{"formula": "Ge4Sn2Te3Se3", "sg": "C2/m", "xc": "hybrid DFT (HSE06)", "theoretical band gap [eV]": 0.45}
{"formula": "Br1 I1 K1 Rb1", "sg": "P4/mmm", "case": "(110)-plane biaxial strain: +1.6%", "xc": "PBE0@PBE", "theoretical band gap [eV]": 5.82}
{"formula": "SrCd2Au2Al2", "sg": "R-3m", "xc": "rev-vdW-DF2", "theoretical band gap [eV]": 0.00}
{"formula": "Ti2TaMoC3", "sg": "P1", "xc": "HSE12", "theoretical band gap [eV]": 0.00}